DFT results

We ran MACE-MPA-0 (machine-learned potential) on tetragonal URh2Ge2 (I4/mmm, #139) (+1.6% uniaxial deformation along [100]) and found that its strain energy E_s is 1.880 meV/atom and its σ_uniaxial (tensile > 0) is 2.139 GPa. We ran OFR2 on In2AgAu3Sn3 (P3m1) (+4.5% shear strain between [11-20] and [0001]) and found that its strain energy E_s is 1.753 meV/atom and its shear stress is 0.657 GPa. When orthorhombic Cs3NaTe4 (Immm, #71) (+0.8% uniaxial deformation along [001]) is calculated with GGA-PBEsol, the strain energy E_s is 0.173 meV/atom and the σ_uniaxial (tensile > 0) is 0.180 GPa. When rhombohedral AlGa4NP4 (R3m, #160) ((0001) plane strained biaxially by -3%) is calculated with GGA-PBEsol, the strain energy E_s is 22.60 meV/atom and the average in-plane stress (tensile positive) is -6.904 GPa. When orthorhombic Cs3Na6SbAs2O12 (I222, #23) ([010]–[001] shear strain: +1.5%) is calculated with r²SCAN, the strain energy E_s is 0.184 meV/atom and the shear stress is 0.229 GPa. When B2SbAs (Cm) (+3% uniaxial strain along [100], other dimensions held) is calculated with GGA-PBEsol (remark: doubtful: two programs disagree under PBEsol), the strain energy E_s is 11.18 meV/atom. When orthorhombic BaCaPb (Pnma, #62) (-1.5% equibiaxial strain in (100), other strain components zero) is calculated with SevenNet-l3i5+D3(BJ) (machine-learned potential), the strain energy E_s is 3.527 meV/atom and the average in-plane stress (tensile positive) is -1.020 GPa. We ran GGA-PBEsol on PbTaNbV2O11 (R3m) (-1% biaxial strain in the (0001) plane) and found that its strain energy E_s is 2.033 meV/atom and its average in-plane stress (tensile positive) is -1.948 GPa. We ran DFT-LDA on β-cristobalite SiO2 (I-42d, #122) ((100) plane strained biaxially by -2.4%) and found that its strain energy E_s is 5.030 meV/atom and its average in-plane stress (tensile positive) is -2.669 GPa. When tetragonal Sn8GePb7 (P-4, #81) ((110) plane strained biaxially by -2.4%) is calculated with GGA-PBEsol (remark: doubtful), the strain energy E_s is 8.504 meV/atom. When tetragonal USbBi (P4/nmm, #129) ((001) plane strained biaxially by +3.6%) is calculated with PET-OMat-S (machine-learned potential), the strain energy E_s is 34.20 meV/atom and the average in-plane stress (tensile positive) is 4.874 GPa. When post-perovskite MgGeO3 ((001) plane strained biaxially by +1%) is calculated with LAK, the strain energy E_s is 2.166 meV/atom and the average in-plane stress (tensile positive) is 4.175 GPa. When trigonal Ga8As3Sb5 (P3m1, #156) ([11-20]–[1-100] shear strain: +0.75%) is calculated with r²SCAN, the strain energy E_s is 0.184 meV/atom and the shear stress is 0.288 GPa. We ran r²SCAN on cubic Si3N4 (-0.8% uniaxial deformation along [110]) and found that its strain energy E_s is 1.209 meV/atom and its σ_uniaxial (tensile > 0) is -5.474 GPa. When tetragonal Pd6NiBi (P4/mmm, #123) (+2% uniaxial deformation along [001]) is calculated with PET-OMat-S (machine-learned potential), the strain energy E_s is 1.193 meV/atom and the σ_uniaxial (tensile > 0) is 1.199 GPa. When monoclinic Y4Ag4Se3STe4 (Pm, #6) ([001]–[010] shear strain: +5.4%) is calculated with MACE-MPA-0 (machine-learned potential), the strain energy E_s is 4.031 meV/atom and the shear stress is 0.860 GPa.